{"formula": "hcp Al", "xc": "rev-vdW-DF2", "density of states within about 0.2 eV of the Fermi level [states/eV per atom]": 0.407, "mean Fermi velocity [10⁵ m/s]": 15.04}
{"formula": "Pt4Cu5Al(001) surface", "sg": "#2", "case": "11.5 Å film", "xc": "DFT-PBEsol", "density of states within about 0.2 eV of the Fermi level [states/eV per atom]": 0.412}